First-principles data

At the rVV10 level, WTi3Se5S3 [P3m1] shows a density ρ of 5.331 g/cm³, a mean nearest-neighbour distance of 2.535 Å, a cell length a of 3.419 Å, a c of 25.18 Å and an average bond length from S to its 3 closest atoms of 2.477 Å. According to r²SCAN, a neutral Zn-site vacancy (site 2 of 3) in Zn5Cd [#187] (cell size N_atoms = 24) has an electronic DOS in a window of about ±0.4 eV centered on the Fermi energy of 0.251 states/eV per atom. At the GGA-PBEsol level, the FeLaSi (100) surface [#129] (film 4.0 angstroms in thickness) shows a calculated bandgap of 0.00 eV. According to GGA-PBEsol, the WCoP (001) surface [#62] (film 13.5 angstroms in thickness) has a work function of 4.43 eV. According to PET-OMat-S (machine-learned potential), Se-site Br in ordered GaTe0.25Se0.25S0.5 [#156] (1 out of 4) (remark: doubtful: it includes the strain energy of another functional's geometry) has a substitution energy E_sub of 0.64 eV. According to GGA-PBEsol, the Al3Rh (11-20) surface [#187] (film 4.4 angstroms in thickness) has an electronic DOS in a window of about ±0.2 eV centered on the Fermi energy of 0.562 states/eV per atom. According to DFT-LDA, As substituting for Te (site 3 of 4) in WTi3Te8 [P-6m2] (1 in 32) (remark: doubtful: the moment doesn't fit the electron count, so bands are partly filled on this k-mesh) has a net spin magnetisation per cell of 0.683 μB and a largest local spin magnetic moment μ_spin of 0.196 μB. According to HSEsol, Ca2SeO [P4/mmm] has a calculated bandgap of 3.14 eV. At the r²SCAN+SOC level, ZnSiSb2 [R3m] (remark: doubtful: it includes the strain energy of another functional's geometry) shows a ΔHf of 0.06 eV/atom. According to AM05, BeGeAsP [#6] (remark: doubtful: it includes the strain energy of another functional's geometry) has a ΔHf of -0.11 eV/atom. At the GGA-PBEsol level, the α-Sn (001) surface (H-terminated 11.4 Å slab) shows an electron affinity χ of 4.23 eV. According to MS2, the zinc-blende SnC (110) surface [#216] (H-terminated 10.8 Å slab) has a calculated bandgap of 1.66 eV.